First-principles data

α-cristobalite SiO2(101) with 2.4 OSiMe3 and 2.4 OH per nm², reacted F2 (split into F (on Si) and CH3F (with CH3 from the slab, with no bond to the surface)), coverage 0.61 per nm² / r²SCAN on r²SCAN+rVV10 geometries (remark: one of several forms of this termination; other products may be lower) / adsorbate-induced vacuum level shift relative to the adsorbate-free surface 0.00 eV
β-Si3N4(0001) with 6.0 NH2 and 6.0 NH per nm², intact adsorbed NbCl5, coverage 0.67 per nm² / r²SCAN on r²SCAN+rVV10 geometries / adsorbate-induced vacuum level shift relative to the adsorbate-free surface 1.11 eV
unpassivated silicon (100) in the p(2×2) tilted-dimer structure, intact adsorbed EtCOOH, surface coverage 0.85 nm⁻² / r²SCAN on r²SCAN+rVV10 geometries / adsorbate-induced vacuum level shift relative to the adsorbate-free surface -0.03 eV
bare a-Al2O3, intact adsorbed HF, surface coverage 0.90 nm⁻² / r²SCAN on r²SCAN+rVV10 geometries (remark: one small patch, and a learned potential made the glass; at best metastable, as a reacted form is lower) / adsorbate-induced vacuum level shift relative to the adsorbate-free surface -0.07 eV
bare amorphous InGaZnO4, intact adsorbed Ta(NMe2)5, coverage 0.86 per nm² / r²SCAN on r²SCAN+rVV10 geometries (remark: one small patch, and a learned potential made the glass; partly dissociated, with a bond stretched by over 18%; at best metastable, as a reacted form is lower; a bond of the surface opens) / adsorbate-induced vacuum level shift relative to the adsorbate-free surface -1.31 eV
OH-terminated m-HfO2(-111) (terminal OH: 2.3 nm⁻², bridging OH: 2.3 nm⁻²), adsorbed product of the step O-H* + Si(nPr)Cl3 → O-Si(nPr)Cl2* + HCl, surface coverage 0.76 nm⁻² / r²SCAN on r²SCAN+rVV10 geometries (remark: the product may have lower forms) / adsorbate-induced vacuum level shift relative to the adsorbate-free surface 0.23 eV
pristine AlN (10-10) facet, reacted SiH2Cl2 (split into ClH2Si (on Al and N) and Cl (on Al)), surface coverage 1.08 nm⁻² / r²SCAN on r²SCAN+rVV10 geometries (remark: other products may be lower) / adsorbate-induced vacuum level shift relative to the adsorbate-free surface 0.21 eV
fluorinated MgO(111), with 13.1 bridging F per nm², intact adsorbed AlCl3, surface coverage 1.09 nm⁻² / r²SCAN on r²SCAN+rVV10 geometries / adsorbate-induced vacuum level shift relative to the adsorbate-free surface 1.16 eV
hydroxylated monoclinic ZrO2 (-111) facet with 4.5 μ-OH groups per nm², adsorbed product of the step OH* + EtSH → SEt* + H2O, surface coverage 0.75 nm⁻² / r²SCAN on r²SCAN+rVV10 geometries (remark: the product may have lower forms) / adsorbate-induced vacuum level shift relative to the adsorbate-free surface 0.05 eV
bare Ge(100), with buckled dimers (p(2×2)), adsorbed product of the step SiMe3(NMe2) → SiMe3* + NMe2*, coverage 0.78 per nm² / r²SCAN on r²SCAN+rVV10 geometries (remark: the product may have lower forms) / adsorbate-induced vacuum level shift relative to the adsorbate-free surface -0.53 eV